Relaxed structures from a DFT study of these cases:
- atomic Cl on the Si-terminated NbSi2(10-12) surface; 1.0 Cl atoms/nm²
- subsurface interstitial Cl under the Si-terminated NbSi2(10-12) surface; 1.0 Cl atoms/nm²
- inward diffusion of Cl at the Si-terminated NbSi2(10-12) surface; 1.0 Cl atoms/nm²
- outward diffusion of Cl at the Si-terminated NbSi2(10-12) surface; 1.0 Cl atoms/nm²
- the transition state for diffusion of Cl into the Si-terminated NbSi2(10-12) surface; 1.0 Cl atoms/nm²

They can include metastable forms, forms that only their symmetry keeps from distorting, and reference structures, such as a clean host or a free molecule. Many lattices were held, and may come from another functional. Learned potentials proposed many of the starting structures, and made any amorphous part.

A slab (1 Cl, 24 Nb and 52 Si atoms), relaxed in rev-vdW-DF2 with the first 24 atoms held:
77
Lattice="9.6135 0 0 0 10.6258 0 0 0 23.9" pbc="T T F"
Si 1.15 6.619 5.537
Si 5.957 6.619 5.537
Si 3.553 10.208 5.5
Si 8.36 10.208 5.5
Si 2.403 2.51 5.987
Si 7.21 2.51 5.987
Si 3.657 5.579 6.362
Si 8.464 5.579 6.362
Nb 1.202 9.098 6.381
Nb 6.008 9.098 6.381
Nb 0 1.47 6.812
Nb 4.807 1.47 6.812
Nb 1.202 4.468 7.243
Nb 6.008 4.468 7.243
Si 3.657 7.987 7.262
Si 8.464 7.987 7.262
Si 2.403 0.43 7.637
Si 7.21 0.43 7.637
Si 3.553 3.358 8.124
Si 8.36 3.358 8.124
Si 1.15 6.947 8.087
Si 5.957 6.947 8.087
Si 0 9.874 8.573
Si 4.807 9.874 8.573
Si 1.262 2.306 8.917
Si 6.05 2.292 8.944
Nb 3.595 5.835 8.989
Nb 8.4 5.83 8.998
Nb 2.392 8.822 9.419
Nb 7.189 8.846 9.413
Nb 3.597 1.201 9.843
Nb 8.407 1.179 9.844
Si 1.26 4.738 9.818
Si 6.031 4.729 9.826
Si 4.783 7.821 10.222
Si 9.601 7.81 10.217
Si 8.461 3.636 10.526
Si 1.14 0.095 10.674
Si 3.553 3.698 10.691
Si 5.932 0.112 10.754
Si 7.161 6.746 11.073
Si 2.375 6.615 11.167
Nb 1.2 2.583 11.557
Nb 6.012 2.623 11.594
Si 3.637 9.699 11.594
Si 8.448 9.678 11.581
Nb 4.795 5.595 12.008
Nb 9.571 5.601 11.962
Si 3.654 1.48 12.441
Nb 1.171 8.568 12.41
Nb 5.957 8.57 12.441
Si 8.452 1.436 12.481
Si 2.382 4.581 12.785
Cl 7.133 4.581 12.788
Si 1.107 0.437 13.177
Si 3.527 7.5 13.273
Si 8.315 7.487 13.28
Si 5.991 0.393 13.366
Si 0.032 3.36 13.696
Si 4.693 3.311 13.858
Si 1.148 6.397 14.218
Nb 8.427 9.912 14.184
Nb 3.525 9.976 14.219
Nb 7.142 2.433 14.472
Nb 2.369 2.316 14.555
Si 5.927 6.685 14.554
Nb 8.378 5.304 14.854
Nb 3.567 5.358 14.942
Si 1.219 8.699 15.051
Si 5.971 9.074 15.107
Si 4.91 1.336 15.37
Si 1.028 0.372 15.562
Si 5.905 4.47 15.703
Si 8.7 7.67 15.713
Si 3.765 7.781 15.713
Si 1.211 4.43 15.76
Si 9.4 2.406 15.89

A slab (1 Cl, 24 Nb and 52 Si atoms), relaxed in rev-vdW-DF2 with the first 24 atoms held:
77
Lattice="9.6135 0 0 0 10.6258 0 0 0 23.9" pbc="T T F"
Si 1.15 6.619 5.537
Si 5.957 6.619 5.537
Si 3.553 10.208 5.5
Si 8.36 10.208 5.5
Si 2.403 2.51 5.987
Si 7.21 2.51 5.987
Si 3.657 5.579 6.362
Si 8.464 5.579 6.362
Nb 1.202 9.098 6.381
Nb 6.008 9.098 6.381
Nb 0 1.47 6.812
Nb 4.807 1.47 6.812
Nb 1.202 4.468 7.243
Nb 6.008 4.468 7.243
Si 3.657 7.987 7.262
Si 8.464 7.987 7.262
Si 2.403 0.43 7.637
Si 7.21 0.43 7.637
Si 3.553 3.358 8.124
Si 8.36 3.358 8.124
Si 1.15 6.947 8.087
Si 5.957 6.947 8.087
Si 0 9.874 8.573
Si 4.807 9.874 8.573
Si 1.256 2.308 8.945
Si 6.063 2.302 8.927
Nb 3.6 5.831 8.978
Nb 8.4 5.834 8.973
Nb 2.391 8.834 9.42
Nb 7.194 8.824 9.407
Nb 3.604 1.195 9.843
Nb 8.403 1.195 9.829
Si 1.25 4.728 9.816
Si 6.046 4.718 9.826
Si 0.009 7.795 10.213
Si 4.791 7.808 10.219
Si 1.143 0.114 10.724
Si 5.939 0.083 10.733
Si 3.559 3.681 10.688
Si 8.354 3.694 10.672
Si 2.384 6.638 11.145
Si 7.185 6.627 11.142
Nb 1.181 2.609 11.59
Nb 6.01 2.574 11.558
Si 8.451 9.614 11.551
Si 3.652 9.698 11.584
Nb 0.002 5.631 11.923
Nb 4.802 5.616 11.971
Si 8.321 1.296 12.373
Nb 1.177 8.579 12.436
Nb 5.982 8.556 12.425
Si 3.661 1.489 12.462
Si 2.452 4.613 12.773
Si 7.16 4.58 12.757
Si 1.19 0.398 13.31
Si 8.338 7.441 13.273
Si 3.521 7.479 13.291
Si 5.966 0.387 13.385
Cl 0.031 3.263 13.741
Si 4.807 3.32 13.827
Nb 8.379 9.902 14.134
Nb 3.58 9.941 14.182
Si 1.191 6.44 14.254
Si 6.03 6.47 14.286
Nb 2.333 2.375 14.514
Nb 7.268 2.366 14.525
Nb 8.464 5.186 14.889
Nb 3.645 5.319 14.961
Si 1.182 9.011 15.122
Si 6.057 8.974 15.077
Si 4.869 1.36 15.352
Si 0.102 1.029 15.477
Si 6.025 4.428 15.703
Si 8.852 7.63 15.668
Si 4.011 7.751 15.682
Si 1.396 4.55 15.954
Si 9.352 3.053 16.807

A slab (1 Cl, 24 Nb and 52 Si atoms), relaxed in rev-vdW-DF2 with the first 24 atoms held:
77
Lattice="9.6135 0 0 0 10.6258 0 0 0 23.9" pbc="T T F"
Si 1.15 6.619 5.537
Si 5.957 6.619 5.537
Si 3.553 10.208 5.5
Si 8.36 10.208 5.5
Si 2.403 2.51 5.987
Si 7.21 2.51 5.987
Si 3.657 5.579 6.362
Si 8.464 5.579 6.362
Nb 1.202 9.098 6.381
Nb 6.008 9.098 6.381
Nb 0 1.47 6.812
Nb 4.807 1.47 6.812
Nb 1.202 4.468 7.243
Nb 6.008 4.468 7.243
Si 3.657 7.987 7.262
Si 8.464 7.987 7.262
Si 2.403 0.43 7.637
Si 7.21 0.43 7.637
Si 3.553 3.358 8.124
Si 8.36 3.358 8.124
Si 1.15 6.947 8.087
Si 5.957 6.947 8.087
Si 0 9.874 8.573
Si 4.807 9.874 8.573
Si 1.256 2.307 8.927
Si 6.061 2.309 8.921
Nb 3.596 5.835 8.976
Nb 8.398 5.838 8.983
Nb 2.392 8.824 9.416
Nb 7.202 8.818 9.415
Nb 3.606 1.2 9.838
Nb 8.408 1.203 9.838
Si 1.24 4.725 9.832
Si 6.059 4.72 9.817
Si 9.606 7.799 10.228
Si 4.809 7.804 10.259
Si 1.135 0.097 10.706
Si 5.955 0.084 10.688
Si 3.541 3.686 10.676
Si 8.368 3.699 10.689
Si 2.378 6.625 11.134
Si 7.179 6.636 11.158
Nb 6.012 2.592 11.536
Nb 1.193 2.589 11.551
Si 3.653 9.698 11.551
Si 8.457 9.695 11.563
Nb 4.799 5.566 11.952
Nb 9.608 5.61 11.986
Si 8.481 1.481 12.45
Nb 1.185 8.566 12.419
Si 3.686 1.516 12.459
Nb 5.971 8.584 12.514
Si 2.385 4.536 12.799
Si 7.251 4.47 12.855
Si 5.934 0.499 13.177
Si 1.209 0.424 13.27
Si 3.466 7.431 13.269
Si 8.303 7.48 13.32
Si 0.017 3.343 13.807
Si 4.851 3.393 13.796
Si 6.142 6.337 14.024
Nb 3.602 9.948 14.115
Nb 8.451 9.969 14.142
Si 1.21 6.492 14.283
Nb 2.421 2.365 14.52
Nb 7.214 2.275 14.576
Nb 3.648 5.337 14.892
Nb 8.445 5.317 15.017
Si 1.275 9.101 15.067
Si 6.117 9.849 15.249
Si 0.193 1.233 15.324
Si 4.815 1.371 15.352
Si 4.677 7.918 15.352
Si 1.287 4.454 15.661
Si 8.954 7.765 15.657
Si 5.799 6.033 16.34
Cl 7.602 3.557 16.68

A slab (1 Cl, 24 Nb and 52 Si atoms), relaxed in rev-vdW-DF2 with the first 24 atoms held:
77
Lattice="9.6135 0 0 0 10.6258 0 0 0 23.9" pbc="T T F"
Si 1.15 6.619 5.537
Si 5.957 6.619 5.537
Si 3.553 10.208 5.5
Si 8.36 10.208 5.5
Si 2.403 2.51 5.987
Si 7.21 2.51 5.987
Si 3.657 5.579 6.362
Si 8.464 5.579 6.362
Nb 1.202 9.098 6.381
Nb 6.008 9.098 6.381
Nb 0 1.47 6.812
Nb 4.807 1.47 6.812
Nb 1.202 4.468 7.243
Nb 6.008 4.468 7.243
Si 3.657 7.987 7.262
Si 8.464 7.987 7.262
Si 2.403 0.43 7.637
Si 7.21 0.43 7.637
Si 3.553 3.358 8.124
Si 8.36 3.358 8.124
Si 1.15 6.947 8.087
Si 5.957 6.947 8.087
Si 0 9.874 8.573
Si 4.807 9.874 8.573
Si 1.257 2.308 8.922
Si 6.061 2.312 8.928
Nb 3.595 5.846 8.982
Nb 8.391 5.828 8.979
Nb 2.398 8.817 9.415
Nb 7.208 8.815 9.414
Nb 3.605 1.205 9.812
Nb 8.407 1.189 9.831
Si 1.243 4.724 9.821
Si 6.039 4.735 9.828
Si 0.005 7.768 10.211
Si 4.825 7.809 10.263
Si 1.168 0.112 10.701
Si 5.968 0.087 10.705
Si 3.549 3.715 10.682
Si 8.346 3.698 10.688
Si 2.388 6.618 11.176
Si 7.178 6.639 11.177
Nb 1.193 2.608 11.544
Si 8.547 9.639 11.519
Si 3.627 9.699 11.544
Nb 5.987 2.582 11.551
Nb 0.001 5.605 11.974
Nb 4.808 5.6 12.018
Si 3.475 1.539 12.367
Si 8.535 1.555 12.379
Nb 1.17 8.558 12.419
Nb 5.972 8.622 12.54
Si 7.201 4.529 12.8
Si 2.376 4.572 12.822
Si 5.509 0.61 13.16
Si 1.096 0.415 13.32
Si 3.556 7.476 13.284
Si 8.356 7.456 13.258
Si 4.791 3.333 13.823
Si 9.612 3.263 13.844
Cl 7.5 10.248 14.023
Nb 3.514 9.929 14.13
Si 1.102 6.493 14.346
Si 6.013 6.46 14.333
Nb 7.165 2.219 14.498
Nb 2.404 2.353 14.525
Nb 8.396 5.21 14.922
Nb 3.591 5.306 14.971
Si 0.996 8.997 15.126
Si 4.826 1.304 15.419
Si 5.619 8.714 15.418
Si 0.164 1.319 15.514
Si 5.979 4.326 15.702
Si 1.184 4.357 15.711
Si 3.271 7.78 15.697
Si 8.586 7.493 15.869
Nb 8.338 9.926 16.127

A slab (1 Cl, 24 Nb and 52 Si atoms), relaxed in rev-vdW-DF2 with the first 24 atoms held:
77
Lattice="9.6135 0 0 0 10.6258 0 0 0 23.9" pbc="T T F"
Si 1.15 6.619 5.537
Si 5.957 6.619 5.537
Si 3.553 10.208 5.5
Si 8.36 10.208 5.5
Si 2.403 2.51 5.987
Si 7.21 2.51 5.987
Si 3.657 5.579 6.362
Si 8.464 5.579 6.362
Nb 1.202 9.098 6.381
Nb 6.008 9.098 6.381
Nb 0 1.47 6.812
Nb 4.807 1.47 6.812
Nb 1.202 4.468 7.243
Nb 6.008 4.468 7.243
Si 3.657 7.987 7.262
Si 8.464 7.987 7.262
Si 2.403 0.43 7.637
Si 7.21 0.43 7.637
Si 3.553 3.358 8.124
Si 8.36 3.358 8.124
Si 1.15 6.947 8.087
Si 5.957 6.947 8.087
Si 0 9.874 8.573
Si 4.807 9.874 8.573
Si 1.258 2.304 8.924
Si 6.063 2.311 8.921
Nb 3.591 5.846 8.987
Nb 8.389 5.832 8.975
Nb 2.395 8.82 9.428
Nb 7.199 8.808 9.4
Nb 3.602 1.197 9.813
Nb 8.399 1.181 9.84
Si 1.248 4.718 9.837
Si 6.031 4.753 9.823
Si 0.024 7.742 10.219
Si 4.818 7.813 10.262
Si 8.336 3.751 10.634
Si 5.951 0.09 10.697
Si 3.546 3.707 10.691
Si 1.143 0.105 10.769
Si 2.385 6.633 11.186
Si 7.192 6.65 11.183
Nb 1.192 2.619 11.537
Nb 5.967 2.601 11.535
Si 8.554 9.562 11.462
Si 3.62 9.69 11.575
Nb 0 5.616 12.001
Nb 4.819 5.602 12.013
Si 8.424 1.849 12.268
Si 3.414 1.482 12.381
Nb 1.188 8.573 12.46
Nb 5.993 8.62 12.495
Si 2.399 4.568 12.812
Si 7.202 4.565 12.8
Si 5.499 0.658 13.166
Si 3.567 7.444 13.324
Si 8.366 7.506 13.341
Si 0.059 3.269 13.831
Si 4.798 3.32 13.806
Cl 7.639 10.489 13.783
Si 1.12 0.126 14.018
Nb 3.641 9.884 14.174
Si 1.171 6.405 14.334
Si 6.027 6.448 14.37
Nb 7.194 2.28 14.493
Nb 2.433 2.336 14.558
Nb 8.421 5.175 14.941
Nb 3.604 5.253 14.972
Si 1.317 8.693 15.287
Si 5.879 8.747 15.313
Si 4.856 1.364 15.436
Si 0.112 1.636 15.721
Si 5.973 4.318 15.707
Si 1.205 4.317 15.766
Si 3.668 7.696 15.777
Nb 8.658 9.934 15.771
Si 8.639 7.444 15.903

A slab (1 Cl, 24 Nb and 52 Si atoms), relaxed in rev-vdW-DF2 with the first 24 atoms held:
77
Lattice="9.6135 0 0 0 10.6258 0 0 0 23.9" pbc="T T F"
Si 1.15 6.619 5.537
Si 5.957 6.619 5.537
Si 3.553 10.208 5.5
Si 8.36 10.208 5.5
Si 2.403 2.51 5.987
Si 7.21 2.51 5.987
Si 3.657 5.579 6.362
Si 8.464 5.579 6.362
Nb 1.202 9.098 6.381
Nb 6.008 9.098 6.381
Nb 0 1.47 6.812
Nb 4.807 1.47 6.812
Nb 1.202 4.468 7.243
Nb 6.008 4.468 7.243
Si 3.657 7.987 7.262
Si 8.464 7.987 7.262
Si 2.403 0.43 7.637
Si 7.21 0.43 7.637
Si 3.553 3.358 8.124
Si 8.36 3.358 8.124
Si 1.15 6.947 8.087
Si 5.957 6.947 8.087
Si 0 9.874 8.573
Si 4.807 9.874 8.573
Si 1.26 2.3 8.931
Si 6.067 2.312 8.918
Nb 3.59 5.845 8.986
Nb 8.39 5.836 8.969
Nb 2.388 8.821 9.449
Nb 7.19 8.803 9.377
Nb 3.601 1.195 9.82
Nb 8.405 1.187 9.836
Si 1.254 4.72 9.85
Si 6.039 4.765 9.818
Si 0.046 7.715 10.229
Si 4.817 7.808 10.252
Si 8.354 3.792 10.6
Si 5.96 0.101 10.68
Si 3.555 3.708 10.688
Si 1.104 0.094 10.844
Si 2.405 6.625 11.201
Si 7.217 6.642 11.191
Si 8.53 9.485 11.416
Nb 5.979 2.615 11.526
Nb 1.211 2.617 11.553
Si 3.643 9.683 11.575
Nb 0.007 5.626 12.048
Nb 4.836 5.596 12.006
Si 8.428 2.007 12.238
Si 3.458 1.494 12.383
Nb 6.01 8.593 12.444
Nb 1.187 8.549 12.518
Si 2.424 4.559 12.828
Si 7.218 4.592 12.809
Si 5.549 0.672 13.166
Si 3.599 7.418 13.339
Si 8.4 7.583 13.502
Cl 7.757 0.049 13.572
Si 4.84 3.321 13.81
Si 1.272 0.121 13.947
Si 0.118 3.213 13.907
Nb 3.74 9.859 14.165
Si 1.234 6.348 14.339
Si 6.059 6.394 14.368
Nb 7.236 2.308 14.502
Nb 2.498 2.317 14.581
Nb 8.46 5.134 14.961
Nb 3.648 5.235 14.983
Si 6.056 8.716 15.214
Si 1.502 8.618 15.29
Si 4.9 1.384 15.445
Nb 8.787 9.711 15.386
Si 0.207 1.451 15.703
Si 5.997 4.295 15.735
Si 1.262 4.308 15.796
Si 3.865 7.682 15.786
Si 8.75 7.336 16.054

A slab (1 Cl, 24 Nb and 52 Si atoms), relaxed in rev-vdW-DF2 with the first 24 atoms held:
77
Lattice="9.6135 0 0 0 10.6258 0 0 0 23.9" pbc="T T F"
Si 1.15 6.619 5.537
Si 5.957 6.619 5.537
Si 3.553 10.208 5.5
Si 8.36 10.208 5.5
Si 2.403 2.51 5.987
Si 7.21 2.51 5.987
Si 3.657 5.579 6.362
Si 8.464 5.579 6.362
Nb 1.202 9.098 6.381
Nb 6.008 9.098 6.381
Nb 0 1.47 6.812
Nb 4.807 1.47 6.812
Nb 1.202 4.468 7.243
Nb 6.008 4.468 7.243
Si 3.657 7.987 7.262
Si 8.464 7.987 7.262
Si 2.403 0.43 7.637
Si 7.21 0.43 7.637
Si 3.553 3.358 8.124
Si 8.36 3.358 8.124
Si 1.15 6.947 8.087
Si 5.957 6.947 8.087
Si 0 9.874 8.573
Si 4.807 9.874 8.573
Si 1.252 2.293 8.927
Si 6.063 2.298 8.931
Nb 3.587 5.835 8.978
Nb 8.394 5.829 8.973
Nb 2.389 8.824 9.412
Nb 7.197 8.822 9.413
Nb 3.601 1.198 9.84
Si 1.241 4.702 9.822
Si 6.043 4.71 9.82
Nb 8.408 1.198 9.858
Si 4.791 7.808 10.211
Si 9.594 7.808 10.198
Si 5.944 0.091 10.725
Si 3.554 3.689 10.679
Si 8.343 3.686 10.677
Si 1.137 0.085 10.761
Si 2.371 6.622 11.143
Si 7.18 6.616 11.14
Nb 1.214 2.578 11.54
Nb 5.996 2.578 11.554
Si 3.64 9.698 11.561
Si 8.451 9.674 11.566
Nb 4.801 5.604 11.971
Nb 9.602 5.592 11.985
Si 3.633 1.472 12.446
Nb 1.171 8.56 12.385
Nb 5.981 8.567 12.41
Si 8.443 1.433 12.49
Si 2.402 4.582 12.795
Si 7.188 4.572 12.782
Si 3.547 7.492 13.206
Si 8.356 7.487 13.228
Si 5.937 0.402 13.322
Si 1.109 0.374 13.529
Si 9.551 3.38 13.545
Si 4.807 3.355 13.761
Nb 3.568 9.928 14.148
Nb 8.344 9.895 14.174
Si 6.013 6.42 14.274
Si 1.15 6.498 14.252
Nb 2.393 2.409 14.518
Nb 7.194 2.347 14.59
Nb 3.629 5.314 14.944
Nb 8.411 5.237 14.962
Si 5.841 8.758 15.028
Si 1.089 8.895 15.017
Si 4.73 1.398 15.264
Si 3.375 7.751 15.632
Si 5.936 4.389 15.726
Si 8.144 7.685 15.659
Si 0.027 2.723 15.79
Si 1.354 4.643 15.851
Cl 7.8 0.511 16.302

A slab (1 Cl, 24 Nb and 52 Si atoms), relaxed in rev-vdW-DF2 with the first 24 atoms held:
77
Lattice="9.6135 0 0 0 10.6258 0 0 0 23.9" pbc="T T F"
Si 1.15 6.619 5.537
Si 5.957 6.619 5.537
Si 3.553 10.208 5.5
Si 8.36 10.208 5.5
Si 2.403 2.51 5.987
Si 7.21 2.51 5.987
Si 3.657 5.579 6.362
Si 8.464 5.579 6.362
Nb 1.202 9.098 6.381
Nb 6.008 9.098 6.381
Nb 0 1.47 6.812
Nb 4.807 1.47 6.812
Nb 1.202 4.468 7.243
Nb 6.008 4.468 7.243
Si 3.657 7.987 7.262
Si 8.464 7.987 7.262
Si 2.403 0.43 7.637
Si 7.21 0.43 7.637
Si 3.553 3.358 8.124
Si 8.36 3.358 8.124
Si 1.15 6.947 8.087
Si 5.957 6.947 8.087
Si 0 9.874 8.573
Si 4.807 9.874 8.573
Si 1.252 2.294 8.926
Si 6.062 2.298 8.931
Nb 3.588 5.834 8.976
Nb 8.396 5.829 8.971
Nb 2.388 8.825 9.413
Nb 7.197 8.823 9.413
Nb 3.601 1.198 9.841
Si 1.242 4.703 9.823
Si 6.043 4.71 9.822
Nb 8.407 1.197 9.858
Si 4.79 7.806 10.21
Si 9.595 7.807 10.201
Si 5.942 0.092 10.726
Si 3.556 3.689 10.681
Si 8.344 3.686 10.679
Si 1.134 0.086 10.76
Si 2.373 6.621 11.143
Si 7.182 6.612 11.136
Nb 1.215 2.579 11.539
Nb 5.999 2.579 11.553
Si 3.641 9.697 11.563
Si 8.45 9.67 11.568
Nb 4.802 5.606 11.969
Nb 9.603 5.594 11.98
Si 3.634 1.475 12.448
Nb 1.172 8.565 12.387
Nb 5.983 8.564 12.403
Si 8.446 1.433 12.49
Si 2.403 4.58 12.79
Si 7.185 4.571 12.783
Si 3.54 7.487 13.222
Si 8.341 7.476 13.239
Si 5.944 0.392 13.339
Si 1.106 0.378 13.537
Si 9.551 3.382 13.544
Si 4.805 3.357 13.76
Si 1.159 6.51 14.24
Nb 3.562 9.93 14.151
Nb 8.343 9.891 14.175
Si 6.019 6.442 14.277
Nb 2.39 2.41 14.519
Nb 7.191 2.354 14.583
Nb 3.633 5.324 14.938
Nb 8.423 5.246 14.958
Si 5.916 8.806 15.018
Si 1.145 8.905 15.018
Si 4.739 1.398 15.268
Si 3.597 7.766 15.648
Si 5.939 4.397 15.714
Si 8.424 7.704 15.67
Si 0.027 2.731 15.788
Si 1.357 4.65 15.828
Cl 7.903 0.56 16.308

A slab (1 Cl, 24 Nb and 52 Si atoms), relaxed in rev-vdW-DF2 with the first 24 atoms held:
77
Lattice="9.6135 0 0 0 10.6258 0 0 0 23.9" pbc="T T F"
Si 1.15 6.619 5.537
Si 5.957 6.619 5.537
Si 3.553 10.208 5.5
Si 8.36 10.208 5.5
Si 2.403 2.51 5.987
Si 7.21 2.51 5.987
Si 3.657 5.579 6.362
Si 8.464 5.579 6.362
Nb 1.202 9.098 6.381
Nb 6.008 9.098 6.381
Nb 0 1.47 6.812
Nb 4.807 1.47 6.812
Nb 1.202 4.468 7.243
Nb 6.008 4.468 7.243
Si 3.657 7.987 7.262
Si 8.464 7.987 7.262
Si 2.403 0.43 7.637
Si 7.21 0.43 7.637
Si 3.553 3.358 8.124
Si 8.36 3.358 8.124
Si 1.15 6.947 8.087
Si 5.957 6.947 8.087
Si 0 9.874 8.573
Si 4.807 9.874 8.573
Si 1.244 2.304 8.922
Si 6.072 2.309 8.913
Nb 3.596 5.831 8.966
Nb 8.392 5.828 8.967
Nb 2.384 8.822 9.361
Nb 7.211 8.825 9.399
Nb 3.591 1.221 9.848
Nb 8.404 1.198 9.839
Si 1.241 4.726 9.814
Si 6.037 4.712 9.822
Si 9.597 7.801 10.187
Si 4.762 7.865 10.234
Si 1.206 0.054 10.737
Si 5.959 0.077 10.653
Si 3.52 3.713 10.653
Si 8.357 3.69 10.674
Si 7.171 6.623 11.113
Si 2.375 6.667 11.102
Nb 1.163 2.599 11.529
Nb 6.002 2.554 11.555
Si 8.466 9.7 11.557
Nb 4.797 5.615 11.954
Nb 9.61 5.608 11.971
Si 8.474 1.475 12.431
Nb 1.107 8.523 12.401
Nb 6.027 8.547 12.408
Cl 3.701 1.226 12.47
Si 2.391 4.586 12.766
Si 7.224 4.596 12.764
Si 3.575 7.669 13.024
Si 6.085 0.328 13.231
Si 8.32 7.48 13.24
Si 1.139 0.314 13.372
Si 4.953 3.58 13.663
Si 9.593 3.357 13.767
Si 5.946 6.446 14.247
Nb 3.624 9.948 14.244
Nb 8.402 9.933 14.18
Si 1.225 6.459 14.277
Nb 2.385 2.351 14.39
Nb 7.163 2.332 14.507
Nb 8.441 5.316 14.931
Nb 3.595 5.249 14.951
Si 1.157 8.836 15.024
Si 6.033 8.764 15.067
Si 0.052 1.416 15.291
Si 5.671 0.471 15.627
Si 3.551 7.71 15.55
Si 1.155 4.402 15.69
Si 8.471 7.739 15.677
Si 6.139 4.507 15.808
Si 4.603 2.726 15.885
Si 3.305 0.768 16.409

A slab (1 Cl, 24 Nb and 52 Si atoms), relaxed in rev-vdW-DF2 with the first 24 atoms held:
77
Lattice="9.6135 0 0 0 10.6258 0 0 0 23.9" pbc="T T F"
Si 1.15 6.619 5.537
Si 5.957 6.619 5.537
Si 3.553 10.208 5.5
Si 8.36 10.208 5.5
Si 2.403 2.51 5.987
Si 7.21 2.51 5.987
Si 3.657 5.579 6.362
Si 8.464 5.579 6.362
Nb 1.202 9.098 6.381
Nb 6.008 9.098 6.381
Nb 0 1.47 6.812
Nb 4.807 1.47 6.812
Nb 1.202 4.468 7.243
Nb 6.008 4.468 7.243
Si 3.657 7.987 7.262
Si 8.464 7.987 7.262
Si 2.403 0.43 7.637
Si 7.21 0.43 7.637
Si 3.553 3.358 8.124
Si 8.36 3.358 8.124
Si 1.15 6.947 8.087
Si 5.957 6.947 8.087
Si 0 9.874 8.573
Si 4.807 9.874 8.573
Si 1.25 2.308 8.921
Si 6.066 2.305 8.938
Nb 3.588 5.833 8.971
Nb 8.393 5.834 8.975
Nb 2.387 8.814 9.399
Nb 7.201 8.82 9.425
Nb 8.401 1.205 9.841
Si 1.228 4.726 9.812
Si 6.055 4.704 9.835
Nb 3.602 1.21 9.876
Si 4.837 7.744 10.208
Si 9.607 7.803 10.227
Si 3.532 3.748 10.643
Si 1.129 0.099 10.694
Si 5.978 0.096 10.722
Si 8.351 3.688 10.702
Si 2.384 6.618 11.139
Si 7.205 6.611 11.162
Nb 1.166 2.606 11.533
Si 3.688 9.485 11.493
Nb 5.983 2.58 11.594
Si 8.462 9.702 11.578
Nb 0.007 5.608 11.956
Nb 4.824 5.577 11.989
Cl 3.746 1.465 12.427
Si 8.444 1.494 12.45
Nb 1.213 8.597 12.418
Nb 6.009 8.568 12.407
Si 2.383 4.605 12.786
Si 7.229 4.563 12.808
Si 1.106 0.404 13.279
Si 3.552 7.451 13.263
Si 8.371 7.46 13.29
Si 6.099 0.304 13.567
Si 0.014 3.35 13.798
Si 4.942 3.455 13.989
Nb 3.592 9.955 14.054
Nb 8.448 9.916 14.18
Si 1.212 6.484 14.276
Si 6.024 6.475 14.269
Nb 2.449 2.341 14.371
Nb 7.244 2.366 14.568
Nb 8.467 5.311 14.947
Nb 3.626 5.358 14.951
Si 6.065 8.866 15.071
Si 1.294 8.977 15.107
Si 0.094 1.345 15.314
Si 4.786 1.38 15.415
Si 1.243 4.419 15.664
Si 8.867 7.724 15.7
Si 3.842 7.818 15.658
Si 6.055 4.541 15.818
Si 2.315 0.41 16.274
